{"compound": "trigonal YAuTe2", "space_group": "P-3m1, trigonal", "system": "at the lattice parameters of YAgTe2", "method": "DFT-PBEsol", "elastic stiffness constant C11 [GPa]": 83.83, "elastic stiffness constant C12 [GPa]": 43.12, "elastic stiffness constant C13 [GPa]": 48.71, "elastic stiffness constant C33 [GPa]": 105.0, "elastic stiffness constant C44 [GPa]": 2.85}
{"compound": "cubic CdIn7", "space_group": "Fm-3m, cubic", "method": "SevenNet-l3i5 (machine-learned potential)", "elastic stiffness constant C11 [GPa]": 29.62, "elastic stiffness constant C12 [GPa]": 32.02, "elastic stiffness constant C44 [GPa]": -1.97}
{"compound": "hexagonal Pd2Au3AgIn3", "space_group": "P-62m, hexagonal", "method": "PET-MAD-S 1.6 (machine-learned potential)", "elastic stiffness constant C11 [GPa]": 115.6, "elastic stiffness constant C12 [GPa]": 137.3, "elastic stiffness constant C13 [GPa]": 80.67, "elastic stiffness constant C33 [GPa]": 92.48, "elastic stiffness constant C44 [GPa]": 7.11}
{"compound": "tetragonal YAg2Ga2", "space_group": "I4/mmm, tetragonal", "method": "hybrid DFT (HSE06)", "remark": "doubtful: the cell is unstable against strain in DFT", "elastic stiffness constant C11 [GPa]": 68.69, "elastic stiffness constant C12 [GPa]": 95.33, "elastic stiffness constant C13 [GPa]": 74.15, "elastic stiffness constant C33 [GPa]": 103.7, "elastic stiffness constant C44 [GPa]": 28.80}
{"compound": "tetragonal BaHfP2", "space_group": "P4/nmm, tetragonal", "method": "PET-OMat-S (machine-learned potential)", "elastic stiffness constant C11 [GPa]": 52.73, "elastic stiffness constant C12 [GPa]": 103.1, "elastic stiffness constant C13 [GPa]": 26.53, "elastic stiffness constant C33 [GPa]": 80.67, "elastic stiffness constant C44 [GPa]": 14.29}
{"compound": "tetragonal Ca2Cu5Al2", "space_group": "P4/mmm, tetragonal", "method": "PET-OMAD-S (machine-learned potential)", "elastic stiffness constant C11 [GPa]": 90.18, "elastic stiffness constant C12 [GPa]": 59.64, "elastic stiffness constant C13 [GPa]": 59.51, "elastic stiffness constant C33 [GPa]": 102.0, "elastic stiffness constant C44 [GPa]": -241.6}
{"compound": "AgScSe2", "space_group": "P42/m", "method": "SevenNet-0 (machine-learned potential)", "elastic stiffness constant C11 [GPa]": 11.48, "elastic stiffness constant C12 [GPa]": 1.55, "elastic stiffness constant C13 [GPa]": 4.18, "elastic stiffness constant C33 [GPa]": 44.46, "elastic stiffness constant C44 [GPa]": 1.67}
{"compound": "cubic LaP2", "space_group": "Fm-3m, cubic", "method": "hybrid DFT (HSE06)", "remark": "doubtful: the cell is unstable against strain in DFT", "elastic stiffness constant C11 [GPa]": -41.64, "elastic stiffness constant C12 [GPa]": 107.1, "elastic stiffness constant C44 [GPa]": 21.80}
{"compound": "tetragonal LuAgOSe", "space_group": "P4/nmm, tetragonal", "method": "SevenNet-l3i5 (machine-learned potential)", "elastic stiffness constant C11 [GPa]": 76.95, "elastic stiffness constant C12 [GPa]": 135.4, "elastic stiffness constant C13 [GPa]": 50.60, "elastic stiffness constant C33 [GPa]": 106.6, "elastic stiffness constant C44 [GPa]": 12.99}
{"compound": "cubic Pt7Ag", "space_group": "Fm-3m, cubic", "method": "GFN1-xTB (tight binding)", "elastic stiffness constant C11 [GPa]": 193.7, "elastic stiffness constant C12 [GPa]": 182.8, "elastic stiffness constant C44 [GPa]": -3.95}
{"compound": "SrNiBr6", "space_group": "R-3", "method": "PET-OMAD-S (machine-learned potential)", "elastic stiffness constant C11 [GPa]": 38.65, "elastic stiffness constant C12 [GPa]": 26.94, "elastic stiffness constant C13 [GPa]": 24.01, "elastic stiffness constant C33 [GPa]": 46.08, "elastic stiffness constant C44 [GPa]": 10.23}
{"compound": "tetragonal MgAg5Al4", "space_group": "P4/mmm, tetragonal", "system": "at the lattice parameters of MgPd5Al4", "method": "SevenNet-0 (machine-learned potential)", "elastic stiffness constant C11 [GPa]": 152.3, "elastic stiffness constant C12 [GPa]": 149.4, "elastic stiffness constant C13 [GPa]": 155.1, "elastic stiffness constant C33 [GPa]": 144.3, "elastic stiffness constant C44 [GPa]": 33.61}
{"compound": "tetragonal ordered Ta0.2Nb0.8", "space_group": "I4/m, tetragonal", "method": "MACE-MPA-0 (machine-learned potential)", "elastic stiffness constant C11 [GPa]": 201.6, "elastic stiffness constant C12 [GPa]": 172.6, "elastic stiffness constant C13 [GPa]": 132.7, "elastic stiffness constant C33 [GPa]": 233.8, "elastic stiffness constant C44 [GPa]": -4.35}
{"compound": "tetragonal PtAu4Zn4", "space_group": "I4/mmm, tetragonal", "method": "PET-MAD-S 1.6 (machine-learned potential)", "elastic stiffness constant C11 [GPa]": 106.0, "elastic stiffness constant C12 [GPa]": 140.7, "elastic stiffness constant C13 [GPa]": 114.8, "elastic stiffness constant C33 [GPa]": 146.2, "elastic stiffness constant C44 [GPa]": 44.18}
{"compound": "cubic MnNi7", "space_group": "Im-3m, cubic", "method": "DFT-PBEsol", "remark": "doubtful: the cell is unstable against strain in DFT", "elastic stiffness constant C11 [GPa]": 159.1, "elastic stiffness constant C12 [GPa]": 229.2, "elastic stiffness constant C44 [GPa]": 163.4}
{"compound": "Ti2V2C3", "space_group": "R-3m", "method": "DFT-PBEsol", "remark": "doubtful: the cell is unstable against strain in DFT", "elastic stiffness constant C11 [GPa]": 383.1, "elastic stiffness constant C12 [GPa]": 97.21, "elastic stiffness constant C13 [GPa]": 136.4, "elastic stiffness constant C33 [GPa]": 347.3, "elastic stiffness constant C44 [GPa]": -19.97}
{"compound": "hexagonal Sc6ZnS2", "space_group": "P-62m, hexagonal", "method": "PET-OMat-S (machine-learned potential)", "elastic stiffness constant C11 [GPa]": 64.79, "elastic stiffness constant C12 [GPa]": 117.6, "elastic stiffness constant C13 [GPa]": 58.76, "elastic stiffness constant C33 [GPa]": 85.50, "elastic stiffness constant C44 [GPa]": 57.44}
{"compound": "trigonal CdHfN2", "space_group": "P3m1, trigonal", "system": "at the lattice parameters of ZnHfN2", "method": "DFT (LDA)", "elastic stiffness constant C11 [GPa]": 480.7, "elastic stiffness constant C12 [GPa]": 226.2, "elastic stiffness constant C13 [GPa]": 256.4, "elastic stiffness constant C33 [GPa]": 506.7, "elastic stiffness constant C44 [GPa]": -116.0}
{"compound": "tetragonal YFe2CoC", "space_group": "P4/mmm, tetragonal", "method": "hybrid DFT (HSE06)", "remark": "doubtful: the cell is unstable against strain in DFT", "elastic stiffness constant C11 [GPa]": 242.2, "elastic stiffness constant C12 [GPa]": 66.62, "elastic stiffness constant C13 [GPa]": 77.39, "elastic stiffness constant C33 [GPa]": 210.0, "elastic stiffness constant C44 [GPa]": -128.2}
{"compound": "hexagonal NbAlCo", "space_group": "P6_3/mmc, hexagonal", "system": "at the lattice parameters of NbRuCo", "method": "SevenNet-l3i5 (machine-learned potential)", "elastic stiffness constant C11 [GPa]": 67.17, "elastic stiffness constant C12 [GPa]": 535.4, "elastic stiffness constant C13 [GPa]": 171.3, "elastic stiffness constant C33 [GPa]": 359.1, "elastic stiffness constant C44 [GPa]": 38.42}
{"compound": "tetragonal V4Mo3Fe", "space_group": "P4/mmm, tetragonal", "method": "SevenNet-0 (machine-learned potential)", "elastic stiffness constant C11 [GPa]": 295.5, "elastic stiffness constant C12 [GPa]": 186.7, "elastic stiffness constant C13 [GPa]": 181.3, "elastic stiffness constant C33 [GPa]": 297.4, "elastic stiffness constant C44 [GPa]": -3.83}
{"compound": "rhombohedral RuNi3Ag3Al", "space_group": "R3m, rhombohedral", "method": "SevenNet-0 (machine-learned potential)", "elastic stiffness constant C11 [GPa]": 195.8, "elastic stiffness constant C12 [GPa]": 120.1, "elastic stiffness constant C13 [GPa]": 103.5, "elastic stiffness constant C33 [GPa]": 228.7, "elastic stiffness constant C44 [GPa]": 16.60}
{"compound": "tetragonal SrCu4Ge3", "space_group": "P4/mmm, tetragonal", "system": "at the lattice parameters of SrAg4Ge3", "method": "MACE-MPA-0 (machine-learned potential)", "elastic stiffness constant C11 [GPa]": 67.03, "elastic stiffness constant C12 [GPa]": 3.08, "elastic stiffness constant C13 [GPa]": 11.96, "elastic stiffness constant C33 [GPa]": 25.11, "elastic stiffness constant C44 [GPa]": -3.81}
{"compound": "tetragonal Fe5CoNi2", "space_group": "I4/mmm, tetragonal", "method": "MACE-MPA-0 (machine-learned potential)", "elastic stiffness constant C11 [GPa]": 150.9, "elastic stiffness constant C12 [GPa]": 169.9, "elastic stiffness constant C13 [GPa]": 128.4, "elastic stiffness constant C33 [GPa]": 222.5, "elastic stiffness constant C44 [GPa]": 96.39}